DFT results

Compound; Space group; System; Theory; Remark; Result
RhCo3Ir2; Pmm2, #25; -; r2SCAN meta-GGA; -; "DOS near EF (about ±0.2 eV) 1.127 states/eV per atom; spin polarization ratio near the Fermi energy -27.06 %; largest single-site spin moment (m_max) 2.087 Bohr magnetons"
AuPd2CuSn2; P3m1; +1% uniaxial strain along [1-100]; WC; -; DOS near EF (about ±0.2 eV) 0.327 states/eV per atom
MgHfNi4; F-43m; -; LAK; -; DOS near EF (about ±0.2 eV) 0.685 states/eV per atom
Ti3Ru2Fe; P4/mmm; -; MS2; -; DOS near EF (about ±0.2 eV) 0.228 states/eV per atom
V4W; I4/m, #87; -; MVS; -; DOS near EF (about ±0.2 eV) 1.255 states/eV per atom
Ni4PdPt3; Pmm2, #25; -; HSE06 hybrid DFT; -; "DOS near EF (about ±0.2 eV) 0.414 states/eV per atom; spin polarization ratio near the Fermi energy -43.16 %; largest single-site spin moment (m_max) 1.247 Bohr magnetons"
Sc4CoCu3; P4/mmm; -2.4% biaxial strain in the (001) plane; r2SCAN meta-GGA; -; "DOS near EF (about ±0.2 eV) 0.636 states/eV per atom; spin polarization ratio near the Fermi energy 2.17 %; orbital moment m_orb of the most strongly magnetic element 0.031 Bohr magnetons; ⟨σ∥⟩ (tension positive) -3.253 GPa"
Al4NiCoRu2; P4mm, #99; -; DFT (PBEsol); -; "DOS near EF (about ±0.2 eV) 0.557 states/eV per atom; G_VRH 109.8 GPa; VRH-averaged elastic modulus E 278.0 GPa; elastic tensor component C11 300.3 GPa; elastic tensor component C12 152.1 GPa; elastic tensor component C13 135.3 GPa"
ordered YP0.8Sb0.2; R-3m, #166; -; HSE06 hybrid DFT; -; DOS near EF (about ±0.2 eV) 0.108 states/eV per atom
Mg2ZrCu; P4/mmm; -; HSE12s; -; "DOS near EF (about ±0.2 eV) 0.572 states/eV per atom; average vF 6.635 10⁵ m/s"
AlAu2Zr; P63/mmc, #194; (0001) in-plane biaxial strain of -0.8%; r2SCAN meta-GGA; -; "DOS near EF (about ±0.2 eV) 0.527 states/eV per atom; total energy per atom referenced to zero strain 1.879 meV/atom; ⟨σ∥⟩ (tension positive) -1.906 GPa"
Ni2W; I4/mmm, #139; at the lattice parameters of NbNi2; r2SCAN+rVV10; -; "DOS near EF (about ±0.2 eV) 0.578 states/eV per atom; average vF 1.715 10⁵ m/s"
FePt2Ni; P4/mmm; -1.5% biaxial strain in the (001) plane; DFT-LDA; -; "DOS near EF (about ±0.2 eV) 0.986 states/eV per atom; average vF 2.934 10⁵ m/s; spin polarization ratio near the Fermi energy -56.13 %; largest single-site spin moment (m_max) 3.024 Bohr magnetons"
Li7Ni2; P-31m; -; MS2; -; DOS near EF (about ±0.2 eV) 0.617 states/eV per atom
PtU2C2; I4/mmm, #139; -; MGGAC; -; "DOS near EF (about ±0.2 eV) 1.396 states/eV per atom; spin polarization ratio near the Fermi energy 83.31 %; largest single-site spin moment (m_max) 1.810 Bohr magnetons"
HgAt; Fm-3m, #225; -; HSE06 hybrid DFT; -; "DOS near EF (about ±0.2 eV) 0.562 states/eV per atom; average vF 7.532 10⁵ m/s"
CoFePCl; Pmm2, #25; at the lattice parameters of FeCoPBr; rev-vdW-DF2; -; "DOS near EF (about ±0.2 eV) 0.708 states/eV per atom; average vF 2.106 10⁵ m/s"
Mo2Zr2CN3; Imm2, #44; +0.5% [010] uniaxial strain; r2SCAN meta-GGA; -; "DOS near EF (about ±0.2 eV) 0.433 states/eV per atom; total energy per atom referenced to zero strain 0.431 meV/atom; uniaxial stress (tension positive) 2.675 GPa"
ordered In0.6Ga0.4P; P4/mmm, #123; -; DFT (PBEsol); doubtful; DOS near EF (about ±0.2 eV) 0.348 states/eV per atom
Ta2Ti3Zr3N2; Fmmm, #69; -; vdW-DF3-opt2; -; DOS near EF (about ±0.2 eV) 0.771 states/eV per atom
OsRuLaSi2; I-4m2, #119; -; DFT (PBEsol); -; "DOS near EF (about ±0.2 eV) 0.469 states/eV per atom; G_VRH 81.33 GPa; VRH-averaged elastic modulus E 205.2 GPa; elastic tensor component C11 262.5 GPa; elastic tensor component C12 119.3 GPa; elastic tensor component C13 89.43 GPa"
RhZrHf4; P4/mmm, #123; +0.5% [001] uniaxial strain; DFT (PBEsol); -; "DOS near EF (about ±0.2 eV) 1.015 states/eV per atom; total energy per atom referenced to zero strain 0.023 meV/atom; uniaxial stress (tension positive) 0.325 GPa"
Zn5RuSc; P4/mmm, #123; (001) in-plane biaxial strain of +2.4%; r2SCAN meta-GGA; -; "DOS near EF (about ±0.2 eV) 0.583 states/eV per atom; total energy per atom referenced to zero strain 4.160 meV/atom; ⟨σ∥⟩ (tension positive) 1.580 GPa"
GaPt5As; P4/mmm, #123; -; r2SCAN-L; -; DOS near EF (about ±0.2 eV) 0.162 states/eV per atom